At the r2SCAN with spin–orbit coupling level, Zr5Mn4Ni (space group P4/mmm, No. 123) shows a magnetic anisotropy constant of 0.29 MJ/m³ and a magnetic anisotropy energy of 0.082 meV per magnetic atom. At the HSE06 with spin–orbit coupling level, rhombohedral Sb2Te3 (space group R-3m, No. 166) shows a undoped conductivity over relaxation time (c, 600 K) of 0.30 ×10¹⁸ per Ω m s and a undoped conductivity over relaxation time (c, 900 K) of 1.2 ×10¹⁸ per Ω m s. At the HSE06 with spin–orbit coupling level, Hf3Ir5B2 (space group P4/mbm) shows a undoped Seebeck coefficient with scattering by density of states (300 K) of 0 μV/K, a undoped Seebeck coefficient with scattering by density of states (600 K) of 0 μV/K and a undoped Seebeck coefficient with scattering by density of states (900 K) of -1 μV/K. At the r2SCAN with HSE06 band edges level, a phosphorus-for-sulfur substitution in SnS2 (space group Fd-3m, No. 227) (in the growth that favours it most) (remark: further charges may be stable) shows a formation energy with Fermi level at valence band top (charge +3) of -1.60 eV. According to r2SCAN+U, Ni2ZrSnO6 (space group R3) has a rms displacement along one axis at 298 K (Ni) of 0.066 Å, a rms displacement along one axis at 298 K (Zr) of 0.060 Å, a rms displacement along one axis at 298 K (Sn) of 0.056 Å and a rms displacement along one axis at 298 K (O) of 0.072 Å. According to r2SCAN, the 193Ir Mössbauer effect in Ti6IrPt5 (space group C2/m, No. 12) has a quadrupole splitting (Ir) of 0.85 mm/s, a field gradient Vzz (Ir) of 5.44 ×10²¹ V/m² and a field gradient's asymmetry (Ir) of 0.31. According to r2SCAN shifted to the HSE06 gap, SrYMnS4 (space group P-1, No. 2) has a refractive index at long wavelengths of 2.56, an electronic permittivity of 6.58, a refractive index at 589 nm of 2.65, a birefringence at long wavelengths of 0.380, a birefringence at 589 nm of 0.695 and an onset of direct absorption at 1 per μm of 1.70 eV. At the r2SCAN level, LaGd2Mg3Pd2Au (space group Amm2) shows a field gradient Vzz (La) of 0.75 ×10²¹ V/m², a quadrupole coupling size (La) of 3.75 MHz and a highest NQR line (La) of 0.732 MHz. According to r2SCAN, the 197Au Mössbauer effect in CuAuSe2S2 (space group P21/m, No. 11) has a quadrupole splitting (Au) of 2.67 mm/s, a field gradient Vzz (Au) of 25.0 ×10²¹ V/m² and a field gradient's asymmetry (Au) of 0.24. According to r2SCAN, Cs3K2OsO6 (space group C2/m, No. 12) has a quadrupole coupling size (Os) of 489 MHz and a highest NQR line (Os) of 268 MHz. According to r2SCAN, FeCoNiIr (space group Pmmm, No. 47) has a field gradient's asymmetry (Ni) of 0.01, a field gradient Vzz (Ir) of 3.89 ×10²¹ V/m² and a field gradient's asymmetry (Ir) of 0.47. According to r2SCAN, the 197Au Mössbauer spectrum of CuAu2Te4 (space group C2/m) has a quadrupole splitting (Au) of 0.23 mm/s, a field gradient Vzz (Au) of 2.07 ×10²¹ V/m² and a field gradient's asymmetry (Au) of 0.50. According to r2SCAN+rVV10, C18H18AuN6NaO2S6 (space group P-1, No. 2) has a quadrupole coupling size (Au) of 263 MHz and a highest NQR line (Au) of 140 MHz. According to r2SCAN, the 193Ir Mössbauer effect in ZrCoIrGa (space group F-43m, No. 216) has a quadrupole splitting (Ir) of -0.14 mm/s, a field gradient Vzz (Ir) of -0.92 ×10²¹ V/m² and a field gradient's asymmetry (Ir) of 0.00. At the HSE06 with spin–orbit coupling level, mobile holes (h⁺) in ZnGeAsP (space group R3m, No. 160) shows a Seebeck coefficient at 600 K (doping 1e+18 per cm³) of -27 μV/K, a Seebeck coefficient at 600 K (doping 1e+19 per cm³) of 63 μV/K, a Seebeck coefficient at 600 K (doping 1e+20 per cm³) of 172 μV/K and a Seebeck coefficient at 600 K (doping 1e+21 per cm³) of 57 μV/K. According to r2SCAN, CdBe2Se3 (space group Fdd2, No. 43) has a hole polaron mass of 0.80 m_e.